First-principles data

Q: What does LDA give for CdAlInO$_{4}$ [Imma, no. 74]?
A: The m$_{e}$* is 0.23 m0.

Q: What does r²SCAN give for Li$_{2}$AcGaSe$_{3}$S [Cm, no. 8]?
A: The m$_{e}$* is 0.46 m0.

Task: estimate the vdW-DF2 result for KGaF$_{3}$ [P$\bar{1}$, no. 2].
Answer: m$_{e}$* 1.06 m0

Task: estimate the TM result for MgAlInS4 [P222].
Answer: m$_{e}$* 0.26 m0

Task: estimate the mBEEF result for Mg$_{3}$HgS$_{2}$Se$_{2}$ [Pmm2, no. 25].
Answer: m$_{e}$* 0.27 m0

Task: estimate the r²SCAN result for NaLi$_{5}$TePo$_{2}$ [Imm2, no. 44].
Answer: m$_{e}$* 0.21 m0

Task: estimate the r²SCAN result for CaCdZn$_{2}$Te$_{4}$ [R3m, no. 160].
Answer: m$_{e}$* 0.13 m0

Q: What does SG4 give for LaYTa$_{2}$O$_{8}$ [C2, no. 5]?
A: The m$_{e}$* is 1.35 m0.

Q: What does LDA give for Sr$_{2}$AlVO$_{6}$ [Fm$\bar{3}$m, no. 225] (remark: doubtful)?
A: The m$_{e}$* is 1.12 m0.

Q: What does r²SCAN give for BeCdHgS$_{3}$ [P3m1, no. 156]?
A: The m$_{e}$* is 0.16 m0.

Task: estimate the r²SCAN result for BaCaBiTaO$_{6}$ [Cm, no. 8].
Answer: m$_{e}$* 0.73 m0

Task: estimate the r²SCAN result for Ti$_{3}$Pt$_{3}$GeSi$_{2}$ [Imm2, no. 44] (remark: doubtful).
Answer: m$_{e}$* 0.55 m0

Q: What does GGA-PBEsol give for RbHgAlF$_{6}$ [P312, no. 149]?
A: The m$_{e}$* is 0.81 m0.

Task: estimate the LDA result for tetragonal CaLiRbSe2 [I-4m2].
Answer: m$_{e}$* 0.29 m0

Q: What does BLYP give for ScInN$_{2}$ [I4$_{1}$/amd, no. 141]?
A: The m$_{e}$* is 0.20 m0.

Q: What does GGA-PBEsol give for InAl$_{4}$P$_{4}$Sb [R3m, no. 160] (remark: doubtful: the gap is so narrow that the bands may be inverted)?
A: The m$_{e}$* is 0.34 m0.

Task: estimate the SCAN+rVV10 result for FrRbCuAgTe$_{2}$ [C2/m, no. 12].
Answer: m$_{e}$* 0.08 m0

Q: What does AM05 give for Al$_{2}$Se$_{5}$ [I4/m, no. 87]?
A: The m$_{e}$* is 0.55 m0.

Q: What does GGA-PBEsol give for CsNO$_{3}$ [R3m, no. 160]?
A: The m$_{e}$* is 2.53 m0.

Q: What does r²SCAN+rVV10 give for BaOCl [C2/m, no. 12] (remark: doubtful)?
A: The m$_{e}$* is 1.19 m0.

Task: estimate the GGA-PBEsol result for SrGaPO [P3m1, no. 156].
Answer: m$_{e}$* 0.30 m0

Task: estimate the GGA-PBEsol result for InGa$_{2}$AlSb$_{4}$ [I$\bar{4}$, no. 82] (remark: doubtful: the gap is so narrow that the bands may be inverted).
Answer: m$_{e}$* 0.02 m0

Task: estimate the r²SCAN result for ScSi2NbO8 [I-4m2].
Answer: m$_{e}$* 2.12 m0

Q: What does WC give for HgAl$_{4}$Sb$_{4}$S [R3m, no. 160]?
A: The m$_{e}$* is 0.10 m0.

Task: estimate the HSE06 result for K$_{2}$HgSiS$_{4}$ [I$\bar{4}$2m, no. 121].
Answer: m$_{e}$* 0.27 m0

Q: What does HSEsol give for MgZn$_{4}$S$_{3}$Te$_{2}$ [R3m, no. 160]?
A: The m$_{e}$* is 0.18 m0.

Q: What does r²SCAN give for MgHgGe$_{2}$P$_{4}$ [I$\bar{4}$, no. 82]?
A: The m$_{e}$* is 0.13 m0.

Q: What does r²SCAN give for NaHg$_{2}$GaS$_{4}$ [I$\bar{4}$2m, no. 121]?
A: The m$_{e}$* is 0.15 m0.

Task: estimate the PBEsol+D3 result for Na$_{2}$CdGeSe$_{4}$ [I$\bar{4}$2m, no. 121].
Answer: m$_{e}$* 0.41 m0

Task: estimate the r²SCAN result for La3YO8 [Cm].
Answer: m$_{e}$* 0.72 m0

Q: What does mBJ give for BaCu$_{2}$SiS$_{4}$ [I$\bar{4}$2m, no. 121]?
A: The m$_{e}$* is 0.54 m0.

Task: estimate the r²SCAN+D3(BJ) result for SbAsS$_{3}$ [Pmn2$_{1}$, no. 31] (remark: doubtful: two programs disagree under rVV10).
Answer: m$_{e}$* 0.52 m0